According to r2SCAN+rVV10, the reaction Ti-O + NH3 → Ti-NH2 + H-O of one molecule with one Ti-O bond in TiSi2O6 glass (at one 2.18 Å bond picked for a low product, with the attacked Ti bonded to 6 O, and the leaving O to 3 Ti at angles of 92° and 98° to the bond, before the molecule comes) (remark: a learned potential made the glass) has a net charge on the attacked Ti by Bader partitioning of 2.30 e and an AIM charge on the departing oxygen atom of -1.17 e.
At the r2SCAN+rVV10 level, the reaction Ti-O + H2S → Ti-SH + H-O of one molecule with one Ti-O bond in TiO2 glass (product of attack at the Ti of one TiO6 unit, on a typical 1.96 Å bond whose leaving O was shared by 3 Ti at 99° and 102° to it) (remark: a learned potential made the glass; other bonds change too; the attacked bond doesn't fully break) shows a net charge on the attacked Ti by Bader partitioning of 2.28 e, an AIM charge on the departing oxygen atom of -1.28 e, a Bader charge q of the S from the incoming molecule of -0.47 e and a q_Bader(transferred H) of 0.66 e.